Q: What does HSE06 on r2SCAN geometries give for interstitial Ir in amorphous TiSi2O6 (q = +3, midgap Fermi level, mean over the most stable site in each supercell) (remark: not checked against measurements; a learned potential made the glass; the glass settled further in some cells)?
A: The solution energy (against a free Ir atom) is -2.31 eV.